Calculated properties

PBEsol+SOC gives a free-standing 2D crystal of S8SnTi2Zr an EA of 5.85 eV.